Calculated properties

KMoCl4 in C2 | rev-vdW-DF2 | theoretical density 3.03 g/cm3 | energy relative to competing phases 40 meV per atom
Cd2Mn3S5 in R3m | r2SCAN+rVV10 | theoretical density 4.03 g/cm3 | atomization energy per atom 3.80 eV atom⁻¹
Co3O2(BO3) in P2/m | r2SCAN+U | theoretical density 5.23 g/cm3
TlCr2V3S8 in Cm | r²SCAN | theoretical density 4.64 g/cm3
Cu2As2Te3I2 in P-3m1 | r2SCAN+rVV10 | theoretical density 6.09 g/cm3 | energy relative to competing phases 45 meV per atom | atomization energy per atom 2.83 eV atom⁻¹
EuICl in Pnma | r2SCAN+rVV10 | theoretical density 5.90 g/cm3 | energy relative to competing phases -36 meV per atom | atomization energy per atom 4.10 eV atom⁻¹
MnO(OH) in P21 | r2SCAN+U | theoretical density 4.36 g/cm3 [experimental value: MnO(OH) (phase not stated): density = 4.3 g/cm³]
Ta2RhIrSn2 in I-42d | r2SCAN+rVV10 | theoretical density 12.72 g/cm3 | energy relative to competing phases -1 meV per atom | atomization energy per atom 6.74 eV atom⁻¹
Ba3CdNb2O9 in P-3m1 | r²SCAN | theoretical density 6.49 g/cm3 | energy relative to competing phases -40 meV per atom | atomization energy per atom 6.01 eV atom⁻¹
AcCoO3 in Pm-3m | r2SCAN+U | theoretical density 9.19 g/cm3 | energy relative to competing phases -63 meV per atom
Mn2CuGe in P4/mmm | r²SCAN | theoretical density 7.37 g/cm3 | atomization energy per atom 3.65 eV atom⁻¹ | total density of states (TDOS) at E_F 0.568 per eV per atom
CsPaF6 in Cmme | r²SCAN | theoretical density 5.02 g/cm3 | atomization energy per atom 5.44 eV atom⁻¹
Cs2InAlH6 in Cmcm | r²SCAN | theoretical density 2.98 g/cm3 | energy relative to competing phases 27 meV per atom | atomization energy per atom 2.40 eV atom⁻¹
MgTa3H5 in Cm | r²SCAN | theoretical density 11.04 g/cm3 | atomization energy per atom 4.32 eV atom⁻¹ | total density of states (TDOS) at E_F 0.129 per eV per atom
Sr2PO3F3 in Cc | r²SCAN | theoretical density 4.12 g/cm3 | energy relative to competing phases 24 meV per atom | atomization energy per atom 5.48 eV atom⁻¹
beryllium telluride in P4/nmm | r²SCAN | theoretical density 4.48 g/cm3 | energy relative to competing phases 124 meV per atom | atomization energy per atom 3.38 eV atom⁻¹ [experimental value: BeTe (F-43m): density = 5.09 g/cm³, cohesive energy = 661 kJ/mol (heats of formation)]
Ag2FeO4 in Fddd | PBE | theoretical density 5.63 g/cm3 | energy relative to competing phases 0 meV per atom | atomization energy per atom 3.78 eV atom⁻¹ | total density of states (TDOS) at E_F 0.15 per eV per atom
Pa2Mo2O11 in R-3m | r2SCAN+D4 | theoretical density 5.10 g/cm3 | energy relative to competing phases 37 meV per atom
Tl2Fe2O5 in P4/mmm | r2SCAN+U | theoretical density 8.65 g/cm3 | energy relative to competing phases 87 meV per atom
Rb2ScReO6 in P-31c | r²SCAN | theoretical density 5.10 g/cm3 | energy relative to competing phases 121 meV per atom | atomization energy per atom 5.36 eV atom⁻¹
(C4N2Cl4)(Cl2)2 in P-1 | r2SCAN+D4 | theoretical density 2.00 g/cm3 | energy relative to competing phases 138 meV per atom
NiPdO2 in R-3m | r²SCAN | theoretical density 7.67 g/cm3 | atomization energy per atom 4.51 eV atom⁻¹ | total density of states (TDOS) at E_F 0.385 per eV per atom
UPtAs in P63mc | r²SCAN | theoretical density 13.35 g/cm3 | atomization energy per atom 5.67 eV atom⁻¹ | total density of states (TDOS) at E_F 0.53 per eV per atom
BaAgP in P63/mmc | r²SCAN | theoretical density 5.84 g/cm3 | energy relative to competing phases -64 meV per atom | atomization energy per atom 3.65 eV atom⁻¹
Li6CoOF6 in I4/mmm | r2SCAN+U | theoretical density 3.26 g/cm3 | energy relative to competing phases 29 meV per atom
NbIBr2Cl in P-1 | r²SCAN | theoretical density 4.23 g/cm3 | energy relative to competing phases 23 meV per atom | atomization energy per atom 3.39 eV atom⁻¹
WCoB in Pnma | r²SCAN | theoretical density 13.92 g/cm3 | atomization energy per atom 6.67 eV atom⁻¹ | total density of states (TDOS) at E_F 0.20 per eV per atom [experimental value: density = 13.69 g/cm³]
InMo3Se3 in P63/m | r²SCAN | theoretical density 6.66 g/cm3 | atomization energy per atom 4.36 eV atom⁻¹
LaNbO4 in I41/amd | r²SCAN | theoretical density 4.96 g/cm3 | energy relative to competing phases 77 meV per atom | atomization energy per atom 6.97 eV atom⁻¹ [experimental value: LaNbO4 (monoclinic, C2/c): density = 5.906 g/cm³ (powder, X-ray density, XRD unit cell)]
BaPd2Cu3 in P6/mmm | r²SCAN | theoretical density 8.47 g/cm3 | energy relative to competing phases 88 meV per atom | atomization energy per atom 3.89 eV atom⁻¹ | total density of states (TDOS) at E_F 0.29 per eV per atom
Rb2AgCl4 in I4/mmm | HSE06 | theoretical density 3.31 g/cm3 | energy relative to competing phases 28 meV per atom
Ce2ScSi2 in P4/mbm | PBE | theoretical density 5.46 g/cm3 | energy relative to competing phases 15 meV per atom | atomization energy per atom 5.04 eV atom⁻¹ | total density of states (TDOS) at E_F 2.57 per eV per atom